| Crystal | System | Functional | Remark | Binding energy (positive if bound) relative to interstitial H 4.9 Å into the amorphous InGa3Zn2O8 (Fermi level at the VBM of amorphous InGa3Zn2O8) [eV] | Binding energy (positive if bound) relative to interstitial H 4.9 Å into the amorphous InGa3Zn2O8 (Fermi level at mid-gap of amorphous InGa3Zn2O8) [eV] | Binding energy (positive if bound) relative to interstitial H 4.9 Å into the amorphous InGa3Zn2O8 (Fermi level at the CBM of amorphous InGa3Zn2O8) [eV] |
|---|---|---|---|---|---|---|
| Sn on Ga's site with added H near the interface of amorphous HfO2 on amorphous InGa3Zn2O8 | 1.2 Å into the amorphous InGa3Zn2O8 from interface 1 | HSE06 | one site in one model; includes a wider rearrangement of the stack; not checked against measurements | -0.04 | -0.04 | -0.04 |